DFT results

tetragonal CdPb [P4/mmm, no. 123]
functional: MACE-MPA-0 (machine-learned potential)
remark: doubtful: the cell and its end members may not have kept one structure
mixing energy relative to Pb and Cd in the Fm3̄m structure: 46.22 meV per atom